Computed values

Task: estimate the transition-state theory on rev-vdW-DF2//r2SCAN+rVV10 result for MoCl5 adsorbed on a full inhibitor layer of pyridine (bound by pyridine → C5H4N* + ½ H2; 4.6 per nm²), less one molecule per cell, on bare Mo(110) slab (cell footprint 1.54 nm²) (remark: not checked against measurements; the adsorbed precursor is ionized, so this holds only at about one per cell; with estimated vibrations).
Answer: Arrhenius activation energy of molecular desorption (400 °C) 1.84 eV, log10 of the rate constant of molecular desorption in s⁻¹ (250 °C) -1.0, log10 of the rate constant of molecular desorption in s⁻¹ (400 °C) 3.0 and log10 of the rate constant of molecular desorption in s⁻¹ (550 °C) 5.5

Q: What does transition-state theory on rev-vdW-DF2//r2SCAN+rVV10 give for bis(ethylcyclopentadienyl)ruthenium adsorbed on a full inhibitor layer of trimethoxy(propyl)silane (bound by Si(nPr)(OMe)3 + H* → SiC5H13O2* + CH4O; 2.5 per nm²), less one molecule per cell, on amorphous HfO2 with 6.7 OH per nm² (1.19 nm² cell) (remark: not checked against measurements; one patch of a glass that a learned potential made; with estimated vibrations)?
A: The Arrhenius activation energy of molecular desorption (250 °C) is 0.79 eV, the log10 of the rate constant of molecular desorption in s⁻¹ (150 °C) is 8.9, the log10 of the rate constant of molecular desorption in s⁻¹ (250 °C) is 10.7 and the log10 of the rate constant of molecular desorption in s⁻¹ (350 °C) is 11.9.

Task: estimate the transition-state theory on HSE06-D3(BJ)//r2SCAN+rVV10 result for tetrakis(dimethylamido)hafnium adsorbed on a full inhibitor layer of aniline (bound by aniline + OH* → C6H6N* + H2O; 3.9 per nm²) on amorphous Ta2O5 film surface with an areal OH density of 4.7/nm² (cell footprint 1.27 nm²) (remark: not checked against measurements; one patch of a glass that a learned potential made; the slab has a lower form; with estimated vibrations).
Answer: Arrhenius activation energy of molecular desorption (250 °C) 0.70 eV, log10 of the rate constant of molecular desorption in s⁻¹ (150 °C) 10.7 and log10 of the rate constant of molecular desorption in s⁻¹ (250 °C) 12.3

Task: estimate the transition-state theory on HSE06-D3(BJ)//r2SCAN+rVV10 result for tricarbonyl(trimethylenemethane)ruthenium adsorbed on a full inhibitor layer of ethanol (bound by EtOH + OH* → C2H5O* + H2O; 4.1 per nm²), less one molecule per cell, on amorphous TiO2 film surface with an areal OH density of 4.1/nm² (cell footprint 1.46 nm²) (remark: not checked against measurements; one patch of a glass that a learned potential made; with estimated vibrations).
Answer: Arrhenius activation energy of molecular desorption (250 °C) 0.63 eV, log10 of the rate constant of molecular desorption in s⁻¹ (150 °C) 10.0, log10 of the rate constant of molecular desorption in s⁻¹ (250 °C) 11.4 and log10 of the rate constant of molecular desorption in s⁻¹ (350 °C) 12.4

Task: estimate the transition-state theory on optB88-vdW//r2SCAN+rVV10 result for bis(ethylcyclopentadienyl)ruthenium adsorbed on a full inhibitor layer of (dimethylamino)trimethylsilane (bound by SiMe3(NMe2) + H* → SiC3H9* + C2H7N; 2.5 per nm²), less one molecule per cell, on OH-terminated disordered RuO2 layer on Ru(0001) at 3.8 OH/nm², modelling native ruthenium oxide (cell footprint 1.57 nm²) (remark: not checked against measurements; its electronic state is in doubt; one patch of a glass that a learned potential made; with estimated vibrations).
Answer: Arrhenius activation energy of molecular desorption (250 °C) 0.98 eV, log10 of the rate constant of molecular desorption in s⁻¹ (150 °C) 6.6, log10 of the rate constant of molecular desorption in s⁻¹ (250 °C) 8.8 and log10 of the rate constant of molecular desorption in s⁻¹ (350 °C) 10.3

Task: estimate the transition-state theory on r2SCAN+rVV10 result for MoCl5 adsorbed on a full inhibitor layer of CF3C2H4SH (bound by CF3C2H4SH + OH* → C3H4SF3* + H2O; 2.7 per nm²), less one molecule per cell, on amorphous Al2O3 film surface with an areal OH density of 7.2/nm² (cell footprint 1.11 nm²) (remark: not checked against measurements; one patch of a glass that a learned potential made; the slab has a lower form; with estimated vibrations).
Answer: Arrhenius activation energy of molecular desorption (400 °C) 1.85 eV, log10 of the prefactor of molecular desorption in s⁻¹ (400 °C) 19.4, log10 of the rate constant of molecular desorption in s⁻¹ (250 °C) 1.6, log10 of the rate constant of molecular desorption in s⁻¹ (400 °C) 5.6 and log10 of the rate constant of molecular desorption in s⁻¹ (550 °C) 8.1

Q: What does transition-state theory on r2SCAN+rVV10 give for benzoic acid adsorbed on amorphous Si3N4 with 4.3 NH2 and 4.3 NH per nm² (1.16 nm² cell) (remark: not checked against measurements; one patch of a glass that a learned potential made; the slab has a lower form)?
A: The Arrhenius activation energy of molecular desorption (250 °C) is 1.13 eV, the log10 of the prefactor of molecular desorption in s⁻¹ (250 °C) is 18.3, the log10 of the rate constant of molecular desorption in s⁻¹ (150 °C) is 4.8, the log10 of the rate constant of molecular desorption in s⁻¹ (250 °C) is 7.4, the log10 of the rate constant of molecular desorption in s⁻¹ (350 °C) is 9.1 and the log10 of the rate constant of molecular desorption in s⁻¹ (450 °C) is 10.4.

Q: What does transition-state theory on HSE06-D3(BJ)//r2SCAN+rVV10 give for trimethylaluminium adsorbed on a full inhibitor layer of (dimethylamino)trimethylsilane (bound by SiMe3(NMe2) + H* → SiC3H9* + C2H7N; 2.8 per nm²) on amorphous SiO2 with 4.1 OH per nm² (1.45 nm² cell) (remark: not checked against measurements; one patch of a glass that a learned potential made; the slab has a lower form; with estimated vibrations)?
A: The Arrhenius activation energy of molecular desorption (250 °C) is 0.50 eV, the log10 of the rate constant of molecular desorption in s⁻¹ (150 °C) is 9.9, the log10 of the rate constant of molecular desorption in s⁻¹ (250 °C) is 11.1 and the log10 of the rate constant of molecular desorption in s⁻¹ (350 °C) is 11.8.

Task: estimate the transition-state theory on optB88-vdW//r2SCAN+rVV10 result for MoCl5 adsorbed on a full inhibitor layer of aniline (bound by aniline → C6H6N* + ½ H2; 4.3 per nm²) on clean NiAl(110) surface (cell footprint 0.92 nm²) (remark: not checked against measurements; the adsorbed precursor is ionized, so this holds only at about one per cell; with estimated vibrations).
Answer: Arrhenius activation energy of molecular desorption (400 °C) 0.77 eV, log10 of the rate constant of molecular desorption in s⁻¹ (250 °C) 9.4, log10 of the rate constant of molecular desorption in s⁻¹ (400 °C) 11.1 and log10 of the rate constant of molecular desorption in s⁻¹ (550 °C) 12.1

Task: estimate the transition-state theory on HSE06-D3(BJ)//r2SCAN+rVV10 result for bis(cyclopentadienyl)dimethylhafnium adsorbed on AlN(0001) with 3/4 ML NH2 and 1/4 ML NH3 on the top-layer Al atoms (cell footprint 1.00 nm²) (remark: not checked against measurements; the polar slab has an unscreened field).
Answer: Arrhenius activation energy of molecular desorption (250 °C) 0.63 eV, log10 of the rate constant of molecular desorption in s⁻¹ (150 °C) 9.6, log10 of the rate constant of molecular desorption in s⁻¹ (250 °C) 11.1, log10 of the rate constant of molecular desorption in s⁻¹ (350 °C) 12.1 and log10 of the rate constant of molecular desorption in s⁻¹ (450 °C) 12.7

Q: What does transition-state theory on rev-vdW-DF2//r2SCAN+rVV10 give for diethyl disulfide adsorbed on bare W(110) slab (cell footprint 1.13 nm²) (remark: this method missed its lab check on desorption; a lower, reacted state exists)?
A: The Arrhenius activation energy of molecular desorption (250 °C) is 2.14 eV, the log10 of the rate constant of molecular desorption in s⁻¹ (150 °C) is -7.8, the log10 of the rate constant of molecular desorption in s⁻¹ (250 °C) is -2.9, the log10 of the rate constant of molecular desorption in s⁻¹ (350 °C) is 0.4 and the log10 of the rate constant of molecular desorption in s⁻¹ (450 °C) is 2.7.

Task: estimate the transition-state theory on optB88-vdW//r2SCAN+rVV10 result for tetrakis(dimethylamido)hafnium adsorbed on a full inhibitor layer of butanethiol (bound by BuSH → C4H9S* + ½ H2; 5.6 per nm²), less one molecule per cell, on bare Cu(110) slab (cell footprint 1.08 nm²) (remark: not checked against measurements; with estimated vibrations).
Answer: Arrhenius activation energy of molecular desorption (250 °C) 0.91 eV, log10 of the rate constant of molecular desorption in s⁻¹ (150 °C) 8.2, log10 of the rate constant of molecular desorption in s⁻¹ (250 °C) 10.3 and log10 of the rate constant of molecular desorption in s⁻¹ (350 °C) 11.7

Task: estimate the transition-state theory on HSE06-D3(BJ)//r2SCAN+rVV10 result for HfCl4 adsorbed on a full inhibitor layer of butanethiol (bound by BuSH + OH* → C4H9S* + H2O; 3.0 per nm²), less one molecule per cell, on hydroxylated monoclinic ZrO2(-111) facet bearing 4.5 bridging OH groups per square nanometer (cell footprint 1.33 nm²) (remark: not checked against measurements; with estimated vibrations).
Answer: Arrhenius activation energy of molecular desorption (250 °C) 3.08 eV, log10 of the rate constant of molecular desorption in s⁻¹ (150 °C) -19.4, log10 of the rate constant of molecular desorption in s⁻¹ (250 °C) -12.4 and log10 of the rate constant of molecular desorption in s⁻¹ (350 °C) -7.6

Task: estimate the transition-state theory on optB88-vdW//r2SCAN+rVV10 result for methoxo(methyl)bis(methylcyclopentadienyl)hafnium adsorbed on a full inhibitor layer of bis(dimethylamino)dimethylsilane (bound by SiMe2(NMe2)2 → SiC6H17N2* + ½ H2; 1.9 per nm²) on bare Ru(0001) slab (cell footprint 1.57 nm²) (remark: not checked against measurements; with estimated vibrations).
Answer: Arrhenius activation energy of molecular desorption (250 °C) 0.90 eV, log10 of the rate constant of molecular desorption in s⁻¹ (150 °C) 8.1, log10 of the rate constant of molecular desorption in s⁻¹ (250 °C) 10.1 and log10 of the rate constant of molecular desorption in s⁻¹ (350 °C) 11.5

Q: What does transition-state theory on rev-vdW-DF2//r2SCAN+rVV10 give for RuO4 adsorbed on bare TiN(100) (1.16 nm² cell) (remark: not checked against measurements; the adsorbed molecule has a nearly broken bond)?
A: The Arrhenius activation energy of molecular desorption (250 °C) is 7.20 eV, the log10 of the rate constant of molecular desorption in s⁻¹ (150 °C) is -68.4, the log10 of the rate constant of molecular desorption in s⁻¹ (250 °C) is -51.9, the log10 of the rate constant of molecular desorption in s⁻¹ (350 °C) is -40.8 and the log10 of the rate constant of molecular desorption in s⁻¹ (450 °C) is -32.8.